Computed values

| Crystal | Symmetry | Method | Result |
|---|---|---|---|
| AuSn | Pnma, orthorhombic | DFT (r2SCAN) | mean Au Bader volume 23.5 Å^3; mean Sn Bader volume 20.5 Å^3 |
| NaLiTlSb | F-43m | DFT (r2SCAN) | mean Na Bader volume 9.1 Å^3; mean Li Bader volume 4.3 Å^3; mean Tl Bader volume 34.5 Å^3; mean Sb Bader volume 49.6 Å^3 |
| (S8)3(AsBr3) | R3m, rhombohedral | r²SCAN+rVV10 | mean As Bader volume 21.1 Å^3; mean S Bader volume 25.1 Å^3; mean Br Bader volume 37.7 Å^3 |
| Ca2Ni7ZnAs3 | I-4m2, tetragonal | DFT (r2SCAN) | mean Ca Bader volume 12.7 Å^3; mean Ni Bader volume 13.6 Å^3; mean Zn Bader volume 11.5 Å^3; mean As Bader volume 20.2 Å^3 |